DFT results

Calculations on the cleavage of the Si–N bond of the silicon nitride cluster model Si(OH)3-N(SiH3)2 by HCl in aqueous solution (3 extra explicit H2O, [preassociated etchant] = 1 M, direct route, no adduct) with ωB97M-V/C-PCM//B3LYP-D4 (remark: this method missed its lab check; ωB97M-V's Si-N barriers are far below those from measured etch rates) yield a Gibbs energy of activation at 25 °C taken as the largest increase from the reactants or any preceding minimum of 50.5 kJ/mol and a log10 of the pseudo-first-order Eyring rate constant per bond in s⁻¹ at 25 °C and 1 mol/L preassociated etchant of 3.9.